Calculated properties

CuNb2O6 in C2/m
functional: GGA-PBEsol
remark: not the ground state; doubtful: the gap is so narrow that the bands may be inverted
directionally averaged hole effective mass (harmonic mean): 1.365 mₑ

C6H6IP in P21/m
functional: rVV10
directionally averaged hole effective mass (harmonic mean): 2.682 mₑ

AlO in Imm2, ε_biax = -3% in the (010) plane, all other strains zero
functional: vdW-DF2
directionally averaged hole effective mass (harmonic mean): 1.477 mₑ
ΔE vs. the undeformed cell: 23.29 meV/atom
direction-averaged in-plane stress σip (positive for tension): -8.496 GPa

Be2Zn2STe3 in R3m
functional: GAM
directionally averaged hole effective mass (harmonic mean): 0.319 mₑ
polycrystalline shear modulus in the Voigt-Reuss-Hill approximation: 30.28 GPa
Young's modulus E in the Hill approximation: 74.63 GPa
second-order elastic constant C11: 88.56 GPa
second-order elastic constant C12: 25.61 GPa

Na3SeO4F in I4/mcm
functional: r²SCAN
remark: doubtful
directionally averaged hole effective mass (harmonic mean): 2.385 mₑ

SrBi2PbO6 in R3
functional: r²SCAN
directionally averaged hole effective mass (harmonic mean): 6.395 mₑ
median of the energy distribution of optical transitions: 5.848 eV

ZrMo2O8 in C2/m, ε_[001] = +1.6%, uniaxial
functional: r2SCAN+D3(BJ)
directionally averaged hole effective mass (harmonic mean): 2.281 mₑ
ΔE vs. the undeformed cell: -0.025 meV/atom
applied uniaxial stress (σ > 0 for tension): 0.256 GPa

Mg2Y2MnS6 in C2/m
functional: r²SCAN
remark: doubtful
directionally averaged hole effective mass (harmonic mean): 2.608 mₑ

LaBiCu2O4 in P-3m1
functional: WC
directionally averaged hole effective mass (harmonic mean): 2.109 mₑ
polycrystalline shear modulus in the Voigt-Reuss-Hill approximation: 22.57 GPa
Young's modulus E in the Hill approximation: 63.35 GPa
second-order elastic constant C11: 152.0 GPa
second-order elastic constant C12: 72.15 GPa

Sr2TiSnO6 in Fm-3m
functional: GGA-PBEsol
remark: doubtful
directionally averaged hole effective mass (harmonic mean): 1.084 mₑ

Al5P2AsSb2 in Imm2
functional: GGA-PBEsol
directionally averaged hole effective mass (harmonic mean): 0.240 mₑ
polycrystalline shear modulus in the Voigt-Reuss-Hill approximation: 36.05 GPa
Young's modulus E in the Hill approximation: 91.98 GPa
polycrystalline Poisson's ratio ν (Hill average): 0.276
empirical Vickers hardness estimate: 5.443 GPa

TiSi2O6 in C2, +3.6% [010] uniaxial strain, lateral dimensions fixed
functional: DFT-LDA
remark: doubtful
directionally averaged hole effective mass (harmonic mean): 2.437 mₑ

post-aragonite CaCO3, at 6 GPa
functional: GGA-PBEsol
directionally averaged hole effective mass (harmonic mean): 1.301 mₑ

PbHfN2 in P4/nmm, on the lattice of BaHfN2
functional: GGA-PBEsol
directionally averaged hole effective mass (harmonic mean): 0.291 mₑ

RbTlIn2Cl4 in P2/m
functional: HSE
remark: doubtful
directionally averaged hole effective mass (harmonic mean): 0.388 mₑ

BiSeI in P21/m, biaxial ε∥ = +1%, (100) plane
functional: LAK
directionally averaged hole effective mass (harmonic mean): 3.797 mₑ

TeAsI in P21/m
functional: PBEsol+D3(BJ)
directionally averaged hole effective mass (harmonic mean): 0.705 mₑ

elpasolite Cs2NaYBr6 in Fm-3m, biaxial ε∥ = -0.8%, (001) plane
functional: rSCAN
remark: doubtful
directionally averaged hole effective mass (harmonic mean): 1.357 mₑ

Cd3MnTe4 in R3m
functional: r²SCAN
directionally averaged hole effective mass (harmonic mean): 0.260 mₑ
max. atomic spin moment ms: 4.444 μ_B

TiNBr in R-3m, biaxial ε∥ = +1.5%, (0001) plane
functional: r2SCAN+rVV10
directionally averaged hole effective mass (harmonic mean): 1.380 mₑ

C3H20N4O10 in Fmm2, at 4 GPa
functional: r2SCAN+D3(BJ)-ATM
remark: doubtful
directionally averaged hole effective mass (harmonic mean): 4.940 mₑ

YGeTaO6 in P-31c
functional: r²SCAN
remark: doubtful
directionally averaged hole effective mass (harmonic mean): 2.409 mₑ

ordered Mg0.25Cd0.75S in R3m
functional: TASK
directionally averaged hole effective mass (harmonic mean): 0.568 mₑ

C6H4BrNO3 in P21/c, at 3 GPa
functional: r2SCAN+D3(BJ)
remark: doubtful
directionally averaged hole effective mass (harmonic mean): 0.996 mₑ

YNaSn2S4 in P2/m
functional: EV93
directionally averaged hole effective mass (harmonic mean): 0.436 mₑ

RuF2Cl2 in Cmmm
functional: GGA-PBEsol
remark: not the ground state; doubtful: the gap is so narrow that the bands may be inverted
directionally averaged hole effective mass (harmonic mean): 1.616 mₑ

Zn2Pb4I11Br in Pm
functional: rVV10
directionally averaged hole effective mass (harmonic mean): 1.404 mₑ

Ag3AsS4 in Pmn21, +1% biaxial strain in the (100) plane
functional: r²SCAN
directionally averaged hole effective mass (harmonic mean): 0.943 mₑ
ΔE vs. the undeformed cell: 1.049 meV/atom
direction-averaged in-plane stress σip (positive for tension): 0.774 GPa

InGa6P7 in I-4m2
functional: TM
directionally averaged hole effective mass (harmonic mean): 0.238 mₑ

C11H7N in P21, ε_biax = +2.25% in the (001) plane, all other strains zero
functional: r2SCAN+D4
directionally averaged hole effective mass (harmonic mean): 3.134 mₑ
ΔE vs. the undeformed cell: 0.655 meV/atom
direction-averaged in-plane stress σip (positive for tension): 0.424 GPa

As2TeSeBr2 in P1
functional: DFT-LDA
remark: doubtful
directionally averaged hole effective mass (harmonic mean): 0.618 mₑ

C5H3I2N in Fmm2, at 3 GPa
functional: r2SCAN+D4
directionally averaged hole effective mass (harmonic mean): 0.771 mₑ